First-principles data

Calculations on MgNi2Cl6 [C2/m, monoclinic] with r2SCAN yield a magnetic moment per atom of 0.44 μ_B/atom.
Calculations on AlIrNiGa [F-43m, cubic] with PBEsol yield a V/N of 13.0 Å3/atom.
With r2SCAN, we obtain for Rb4CsH5 [R-3m, rhombohedral] a V/N of 28.1 Å3/atom.
Calculations on FePt6Ni [P4/mmm, tetragonal] (-2% equibiaxial strain in (001)) with SCAN+rVV10 yield a magnetic moment per atom of 0.71 μ_B/atom.